First-principles data

second transition state in the aqueous cleavage of the Si-N bond of SiF2-NH in the ring SiF2NH(SiH2NH) (a cluster model of silicon nitride) by HF, 3 further explicit waters, etchant at 1 mol/L, associative path; at this point: 2 H transfers / B3LYP-D4/C-PCM / internuclear distance of the scissile Si–N bond to the leaving group: 1.787 Å / absolute value of the imaginary frequency: 505 1/cm